With LDA+SOC, we obtain for a 2D form of TiSSe (on the lattice of HfSSe) (remark: doubtful) an electron affinity of 5.7 eV.
Calculations on a 2D form of GeSSe with r²SCAN (remark: doubtful) yield an electron affinity of 5.9 eV.
With revTPSS, we obtain for a sheet of Re3Te2Se2Br an electron affinity of 5.1 eV.
With LDA, we obtain for a 2D form of HfZrSnSe6 (+3% biaxial strain in its plane) an electron affinity of 5.7 eV.
With r2SCAN+SOC, we obtain for a 2D form of Hf3TiSe8 an electron affinity of 5.3 eV.
Calculations on a 2D form of HgZnCl4 with r2SCAN+rVV10 yield an electron affinity of 4.9 eV.
With r²SCAN, we obtain for a 2D form of magnesium aluminium hydride an electron affinity of 2.8 eV.
Calculations on a 2D form of CdHgBr4 with r²SCAN yield an electron affinity of 4.8 eV.